Calculated properties

Compound & Case & Method & Remark & Result \\
\hline
aqueous cleavage of the Si-O bond of Si(OH)3-OB(OH)3⁻ (a cluster model of borosilicate glass) by HF2⁻ with NH4⁺ & microsolvated by 3 additional H2O, c(preassociated etchant) = 1 mol/L, associative path & PBE0-D3(BJ)/SMD//B3LYP-D4 & this method missed its lab check & Gibbs energy of the reactant complex relative to the separated reactants (25 °C) -4.6 kJ/mol; Gibbs energy of the first transition state relative to the separated reactants (Si-F forms, 25 °C) 44.8 kJ/mol; Gibbs energy of the first intermediate relative to the separated reactants (adduct, 25 °C) 30.0 kJ/mol; Gibbs energy of the second transition state relative to the separated reactants (H transfer, 25 °C) 42.2 kJ/mol; Gibbs energy of the second intermediate relative to the separated reactants (adduct, 25 °C) 19.4 kJ/mol; Gibbs energy of the product complex relative to the separated reactants (25 °C) -11.6 kJ/mol \\
the aqueous cleavage of the Si-O bond of Si(OSiH3)2(OH)-OH (a cluster model of SiO2) by HF with HCl & 3 further explicit waters, etchant at 1 mol/L, its parts already together, associative path & r2SCAN-D4/SMD//B3LYP-D4 & this method missed its lab check & Gibbs energy of the reactant complex relative to the separated reactants (25 °C) 15.2 kJ/mol; Gibbs energy of the first transition state relative to the separated reactants (Si-F forms and 3 H transfers, 25 °C) 56.1 kJ/mol; Gibbs energy of the intermediate relative to the separated reactants (adduct, 25 °C) 21.4 kJ/mol; Gibbs energy of the second transition state relative to the separated reactants (Si-O breaks, 25 °C) 35.7 kJ/mol; Gibbs energy of the product complex relative to the separated reactants (25 °C) -4.3 kJ/mol \\
aqueous cleavage of the Si-O bond of Si(CH3)2-O in the ring Si(CH3)2O(SiH2O) (a cluster model of a low-k organosilicate) by water & 3 additional explicit water molecules, pure water, associative mechanism & ωB97M-V/C-PCM//B3LYP-D4 & this method missed its lab check & Gibbs energy of the reactant complex relative to the separated reactants (25 °C) 29.1 kJ/mol; Gibbs energy of the first transition state relative to the separated reactants (Si-O forms, 25 °C) 32.3 kJ/mol; Gibbs energy of the intermediate relative to the separated reactants (adduct, 25 °C) 28.9 kJ/mol; Gibbs energy of the second transition state relative to the separated reactants (Si-O breaks, 25 °C) 64.5 kJ/mol; Gibbs energy of the product complex relative to the separated reactants (25 °C) -83.9 kJ/mol \\
the aqueous cleavage of the Si-O bond of SiF3-OSiH3 (a cluster model of SiO2) by H3PO4 & 6 further explicit waters, etchant at 1 mol/L, associative path & ωB97M-V/C-PCM//B3LYP-D4 & this method missed its lab check & Gibbs energy of the reactant complex relative to the separated reactants (25 °C) 52.5 kJ/mol; Gibbs energy of the first transition state relative to the separated reactants (Si-O forms, 25 °C) 58.5 kJ/mol; Gibbs energy of the first intermediate relative to the separated reactants (adduct, 25 °C) 27.7 kJ/mol; Gibbs energy of the second transition state relative to the separated reactants (Si-O forms, 25 °C) 37.7 kJ/mol; Gibbs energy of the second intermediate relative to the separated reactants (adduct, 25 °C) 11.7 kJ/mol; Gibbs energy of the third transition state relative to the separated reactants (3 H transfers, 25 °C) 36.0 kJ/mol \\